Formula & Case & Functional & Remark & Result \\
\hline
initial intermediate in aqueous-phase Si–Ge bond breaking by HF in the SiH₂(OH)–Ge(SiH₃)₃ cluster model of SiGe & 3 further explicit waters, etchant at 1 mol/L, associative path; at this point: adduct & ωB97M-V/SMD//B3LYP-D4 & - & Wiberg bond index (WBI) for the Si-Ge bond to the departing group 0.65; IAO charge on the central Si atom 1.16 e; intrinsic atomic orbital (IAO) charge of the departing germanium -0.43 e; new-bond Si–F Wiberg index 0.42 \\
first transition structure for scission of the Si-Ge bond of SiH(GeH₃)(OH)-GeH₃, a molecular model of SiGe, by the F⁻ ion in water & 3 further explicit waters, etchant at 1 mol/L, associative path; at this point: Si-F forms & ωB97M-V/SMD//B3LYP-D4 & - & Wiberg bond index (WBI) for the Si-Ge bond to the departing group 0.86; IAO charge on the central Si atom 0.89 e; intrinsic atomic orbital (IAO) charge of the departing germanium 0.10 e; Wiberg bond index of the forming Si–F bond 0.20 \\
transition state 1 in the aqueous-phase Si–Ge scission of the SiGe model cluster Si(GeH₃)₃-GeH₃ by HF & 3 further explicit waters, etchant at 1 mol/L, associative path; at this point: Si-F forms and 2 H transfers & ωB97M-V/SMD//B3LYP-D4 & - & Wiberg bond index (WBI) for the Si-Ge bond to the departing group 0.68; IAO charge on the central Si atom 0.44 e; intrinsic atomic orbital (IAO) charge of the departing germanium -0.04 e; Wiberg bond index of the forming Si–F bond 0.34 \\
first transition structure for scission of the Si-Ge bond of SiH₂(OH)-Ge(SiH₃)₃, a molecular model of SiGe, by the F⁻ ion in water & 3 further explicit waters, etchant at 1 mol/L, associative path; at this point: Si-F forms & ωB97M-V/SMD//B3LYP-D4 & - & Wiberg bond index (WBI) for the Si-Ge bond to the departing group 0.90; IAO charge on the central Si atom 0.98 e; intrinsic atomic orbital (IAO) charge of the departing germanium -0.33 e; Wiberg bond index of the forming Si–F bond 0.18 \\
first transition state in the aqueous cleavage of the Si-Ge bond of Si(OSiH3)(GeH3)2-GeH3 (a cluster model of SiGe under its native oxide) by water & 3 further explicit waters, in pure water, direct path with no adduct; at this point: Si-O forms, Si-Ge breaks and H transfer & ωB97M-V/SMD//B3LYP-D4 & - & Wiberg bond index (WBI) for the Si-Ge bond to the departing group 0.56; IAO charge on the central Si atom 0.93 e; intrinsic atomic orbital (IAO) charge of the departing germanium -0.14 e; Wiberg bond index of the forming Si–O bond 0.46 \\
intermediate in the aqueous oxidation of the Si-Ge bond of Si(OH)3-GeH3 (a cluster model of SiGe) by H2O2 & 3 further explicit waters, etchant at 1 mol/L, multistep oxidation; at this point: adduct & ωB97M-V/SMD//B3LYP-D4 & - & Wiberg bond index (WBI) for the Si-Ge bond to the departing group 0.81; IAO charge on the central Si atom 1.56 e; intrinsic atomic orbital (IAO) charge of the departing germanium 0.10 e \\
second transition state in the aqueous oxidation of the Si-Ge bond of Si(GeH3)2F-GeH3 (a cluster model of SiGe) by peracetic acid & 3 further explicit waters, etchant at 1 mol/L, multistep oxidation; at this point: Ge-O forms, Si-Ge breaks, O-O breaks and 2 H transfers & ωB97M-V/SMD//B3LYP-D4 & - & Wiberg bond index (WBI) for the Si-Ge bond to the departing group 0.71; IAO charge on the central Si atom 0.83 e; intrinsic atomic orbital (IAO) charge of the departing germanium 0.23 e \\
the second intermediate in the aqueous cleavage of the Si-Ge bond of SiH(SiH3)2-GeH3 (a cluster model of SiGe) by HF & 3 further explicit waters, etchant at 1 mol/L, associative path; at this point: with the bond broken and a new group on the center & ωB97M-V/SMD//B3LYP-D4 & - & Wiberg bond index (WBI) for the Si-Ge bond to the departing group 0.07; IAO charge on the central Si atom 0.68 e; intrinsic atomic orbital (IAO) charge of the departing germanium -0.28 e; new-bond Si–F Wiberg index 0.54 \\
initial intermediate in aqueous-phase Si–Ge bond breaking by OH⁻ in the Si(GeH₃)F₂–GeH₃ cluster model of SiGe & 3 further explicit waters, etchant at 1 mol/L, associative path; at this point: adduct & ωB97M-V/SMD//B3LYP-D4 & - & Wiberg bond index (WBI) for the Si-Ge bond to the departing group 0.89; IAO charge on the central Si atom 1.26 e; intrinsic atomic orbital (IAO) charge of the departing germanium 0.12 e; new-bond Si–O Wiberg index 0.68 \\
3rd TS for Si-Ge cleavage with H₂F₃⁻(aq) as the etching species and the SiH₂(GeH₃)-GeH₃ cluster standing in for SiGe & 3 further explicit waters, etchant at 1 mol/L, associative path; at this point: 4 H transfers & ωB97M-V/SMD//B3LYP-D4 & - & Wiberg bond index (WBI) for the Si-Ge bond to the departing group 0.04; IAO charge on the central Si atom 0.90 e; intrinsic atomic orbital (IAO) charge of the departing germanium -0.12 e \\
transition state 1 in the aqueous-phase Si–Ge scission of the SiGe model cluster SiH₂(OH)-Ge(SiH₃)₃ by HF & 3 further explicit waters, etchant at 1 mol/L, associative path; at this point: Si-F forms and 2 H transfers & ωB97M-V/SMD//B3LYP-D4 & - & Wiberg bond index (WBI) for the Si-Ge bond to the departing group 0.89; IAO charge on the central Si atom 0.97 e; intrinsic atomic orbital (IAO) charge of the departing germanium -0.34 e; Wiberg bond index of the forming Si–F bond 0.32 \\
the first transition state in the aqueous cleavage of the Si-Ge bond of SiH(GeH3)(SiH3)-GeH3 (a cluster model of SiGe) by water & 3 further explicit waters, in pure water, associative path; at this point: Si-O forms and 2 H transfers & ωB97M-V/SMD//B3LYP-D4 & - & Wiberg bond index (WBI) for the Si-Ge bond to the departing group 0.61; IAO charge on the central Si atom 0.47 e; intrinsic atomic orbital (IAO) charge of the departing germanium -0.08 e; Wiberg bond index of the forming Si–O bond 0.41 \\
2nd TS for Si-Ge cleavage with HF₂⁻(aq) as the etching species and the SiH₂(OH)-Ge(GeH₃)₃ cluster standing in for SiGe & 3 further explicit waters, etchant at 1 mol/L, associative path; at this point: Si-Ge breaks & ωB97M-V/SMD//B3LYP-D4 & the vibrations don't confirm a saddle & Wiberg bond index (WBI) for the Si-Ge bond to the departing group 0.27; IAO charge on the central Si atom 1.34 e; intrinsic atomic orbital (IAO) charge of the departing germanium -0.39 e \\
initial intermediate in aqueous-phase Si–Ge bond breaking by HF₂⁻ in the SiH₃–GeH₃ cluster model of SiGe & 3 further explicit waters, etchant at 1 mol/L, associative path; at this point: adduct & ωB97M-V/SMD//B3LYP-D4 & - & Wiberg bond index (WBI) for the Si-Ge bond to the departing group 0.82; IAO charge on the central Si atom 0.67 e; intrinsic atomic orbital (IAO) charge of the departing germanium 0.04 e; new-bond Si–F Wiberg index 0.27 \\
TS2 for Si–Ge cleavage in Si(GeH₃)(OH)₂-GeH₃ (SiGe cluster model) by HF + H₃O⁺ in water & 3 further explicit waters, etchant at 1 mol/L, its parts already together, associative path; at this point: Si-Ge breaks & ωB97M-V/SMD//B3LYP-D4 & - & Wiberg bond index (WBI) for the Si-Ge bond to the departing group 0.17; IAO charge on the central Si atom 1.53 e; intrinsic atomic orbital (IAO) charge of the departing germanium -0.37 e \\
first intermediate in the aqueous cleavage of the Si-Ge bond of SiH(SiH3)2-GeH3 (a cluster model of SiGe) by F⁻ & 3 further explicit waters, etchant at 1 mol/L, associative path; at this point: adduct & ωB97M-V/SMD//B3LYP-D4 & - & Wiberg bond index (WBI) for the Si-Ge bond to the departing group 0.77; IAO charge on the central Si atom 0.35 e; intrinsic atomic orbital (IAO) charge of the departing germanium 0.01 e; new-bond Si–F Wiberg index 0.24 \\
the intermediate in the aqueous oxidation of the Si-Ge bond of Si(OSiH3)2(GeH3)-GeH3 (a cluster model of SiGe under its native oxide) by peracetic acid & 3 further explicit waters, etchant at 1 mol/L, multistep oxidation; at this point: adduct & ωB97M-V/SMD//B3LYP-D4 & - & Wiberg bond index (WBI) for the Si-Ge bond to the departing group 0.88; IAO charge on the central Si atom 1.12 e; intrinsic atomic orbital (IAO) charge of the departing germanium 0.16 e \\
first intermediate in the aqueous cleavage of the Si-Ge bond of SiHF2-GeH3 (a cluster model of SiGe) by F⁻ & 3 further explicit waters, etchant at 1 mol/L, associative path; at this point: adduct & ωB97M-V/SMD//B3LYP-D4 & - & Wiberg bond index (WBI) for the Si-Ge bond to the departing group 0.90; IAO charge on the central Si atom 1.40 e; intrinsic atomic orbital (IAO) charge of the departing germanium 0.11 e \\
first intermediate in the aqueous cleavage of the Si-Ge bond of Si(OSiH3)(GeH3)2-GeH3 (a cluster model of SiGe under its native oxide) by OH⁻ & 3 further explicit waters, etchant at 1 mol/L, associative path; at this point: adduct & ωB97M-V/SMD//B3LYP-D4 & - & Wiberg bond index (WBI) for the Si-Ge bond to the departing group 0.89; IAO charge on the central Si atom 0.90 e; intrinsic atomic orbital (IAO) charge of the departing germanium 0.13 e \\
first intermediate in the aqueous cleavage of the Si-Ge bond of Si(OSiH3)2(GeH3)-GeH3 (a cluster model of SiGe under its native oxide) by OH⁻ & 3 further explicit waters, etchant at 1 mol/L, associative path; at this point: adduct & ωB97M-V/SMD//B3LYP-D4 & - & Wiberg bond index (WBI) for the Si-Ge bond to the departing group 0.65; IAO charge on the central Si atom 1.32 e; intrinsic atomic orbital (IAO) charge of the departing germanium -0.06 e \\
SiH(OH)₂-GeH₃ dissolved in water & prior to attack on the bond marked by the dash & ωB97M-V/SMD//B3LYP-D4 & - & Wiberg bond index (WBI) for the Si-Ge bond to the departing group 0.92; IAO charge on the central Si atom 1.28 e; intrinsic atomic orbital (IAO) charge of the departing germanium 0.14 e; HOMO level -9.667 eV; LUMO energy (may be a diffuse state) 0.887 eV \\
first transition state for hydrolysis of the Si-Ge bond of the SiGe cluster model SiH(OH)₂-GeH₃ in aqueous solution & 3 further explicit waters, in pure water, associative path; at this point: Si-O forms & ωB97M-V/SMD//B3LYP-D4 & - & Wiberg bond index (WBI) for the Si-Ge bond to the departing group 0.91; IAO charge on the central Si atom 1.26 e; intrinsic atomic orbital (IAO) charge of the departing germanium 0.15 e; Wiberg bond index of the forming Si–O bond 0.21 \\
second intermediate in the cleavage of the Si–Ge bond of the SiGe cluster model SiH(GeH₃)(OH)-GeH₃ by HF₂⁻ in aqueous solution & 3 further explicit waters, etchant at 1 mol/L, associative path; at this point: with the bond broken and a new group on the center & ωB97M-V/SMD//B3LYP-D4 & - & Wiberg bond index (WBI) for the Si-Ge bond to the departing group 0.10; IAO charge on the central Si atom 1.28 e; intrinsic atomic orbital (IAO) charge of the departing germanium -0.35 e; new-bond Si–F Wiberg index 0.57 \\
first transition state in the aqueous oxidation of the Si-Ge bond of SiH(GeH3)(OH)-GeH3 (a cluster model of SiGe) by peracetic acid & 3 further explicit waters, etchant at 1 mol/L, multistep oxidation; at this point: Si-O forms and 2 H transfers & ωB97M-V/SMD//B3LYP-D4 & - & Wiberg bond index (WBI) for the Si-Ge bond to the departing group 0.94; IAO charge on the central Si atom 0.78 e; intrinsic atomic orbital (IAO) charge of the departing germanium 0.18 e; Wiberg bond index of the forming Si–O bond 0.35 \\
transition state in the aqueous oxidation of the Si-Ge bond of SiH3-GeH3 (a cluster model of SiGe) by peracetic acid & 3 further explicit waters, etchant at 1 mol/L, one-step oxidation; at this point: Si-O forms, Ge-O forms, Si-Ge breaks, O-O breaks and H transfer & ωB97M-V/SMD//B3LYP-D4 & - & Wiberg bond index (WBI) for the Si-Ge bond to the departing group 0.75; IAO charge on the central Si atom 0.65 e; intrinsic atomic orbital (IAO) charge of the departing germanium 0.17 e; Wiberg bond index of the forming Si–O bond 0.41 \\
second transition state in the aqueous oxidation of the Si-Ge bond of Si(GeH3)(OH)2-GeH3 (a cluster model of SiGe) by H2O2 with NH3 & 3 further explicit waters, etchant at 1 mol/L, its parts already together, multistep oxidation; at this point: Ge-O forms, Si-Ge breaks, O-O breaks and H transfer & ωB97M-V/SMD//B3LYP-D4 & - & Wiberg bond index (WBI) for the Si-Ge bond to the departing group 0.64; IAO charge on the central Si atom 1.28 e; intrinsic atomic orbital (IAO) charge of the departing germanium 0.07 e \\
initial intermediate in aqueous-phase Si–Ge bond breaking by HF₂⁻ in the SiH(OH)₂–GeH₃ cluster model of SiGe & 3 further explicit waters, etchant at 1 mol/L, associative path; at this point: adduct & ωB97M-V/SMD//B3LYP-D4 & - & Wiberg bond index (WBI) for the Si-Ge bond to the departing group 0.89; IAO charge on the central Si atom 1.30 e; intrinsic atomic orbital (IAO) charge of the departing germanium 0.12 e; new-bond Si–F Wiberg index 0.41 \\
transition state 1 in the aqueous-phase Si–Ge scission of the SiGe model cluster Si(GeH₃)(OH)₂-GeH₃ by NH₃ & 3 further explicit waters, etchant at 1 mol/L, associative path; at this point: Si-N forms & ωB97M-V/SMD//B3LYP-D4 & - & Wiberg bond index (WBI) for the Si-Ge bond to the departing group 0.90; IAO charge on the central Si atom 1.13 e; intrinsic atomic orbital (IAO) charge of the departing germanium 0.15 e; Wiberg bond index of the forming Si–N bond 0.22 \\
the second transition state in the aqueous cleavage of the Si-Ge bond of SiHF2-GeH3 (a cluster model of SiGe) by water & 3 further explicit waters, in pure water, associative path; at this point: Si-Ge breaks and 2 H transfers & ωB97M-V/SMD//B3LYP-D4 & - & Wiberg bond index (WBI) for the Si-Ge bond to the departing group 0.19; IAO charge on the central Si atom 1.74 e; intrinsic atomic orbital (IAO) charge of the departing germanium -0.38 e \\
the third transition state in the aqueous cleavage of the Si-Ge bond of Si(GeH3)(OH)2-GeH3 (a cluster model of SiGe) by H2F3⁻ & 3 further explicit waters, etchant at 1 mol/L, associative path; at this point: Si-Ge breaks & ωB97M-V/SMD//B3LYP-D4 & - & Wiberg bond index (WBI) for the Si-Ge bond to the departing group 0.24; IAO charge on the central Si atom 1.52 e; intrinsic atomic orbital (IAO) charge of the departing germanium -0.34 e \\
the first transition state in the aqueous oxidation of the Si-Ge bond of Si(GeH3)(OH)2-GeH3 (a cluster model of SiGe) by H2O2 with HF & 3 further explicit waters, etchant at 1 mol/L, its parts already together, multistep oxidation; at this point: Si-O forms and 3 H transfers & ωB97M-V/SMD//B3LYP-D4 & - & Wiberg bond index (WBI) for the Si-Ge bond to the departing group 0.93; IAO charge on the central Si atom 1.09 e; intrinsic atomic orbital (IAO) charge of the departing germanium 0.20 e; Wiberg bond index of the forming Si–O bond 0.28 \\
the first transition state in the aqueous oxidation of the Si-Ge bond of SiH2(GeH3)-GeH3 (a cluster model of SiGe) by H2O2 with F⁻ & 3 further explicit waters, etchant at 1 mol/L, its parts already together, multistep oxidation; at this point: Si-O forms and H transfer & ωB97M-V/SMD//B3LYP-D4 & - & Wiberg bond index (WBI) for the Si-Ge bond to the departing group 0.84; IAO charge on the central Si atom 0.46 e; intrinsic atomic orbital (IAO) charge of the departing germanium 0.08 e; Wiberg bond index of the forming Si–O bond 0.23 \\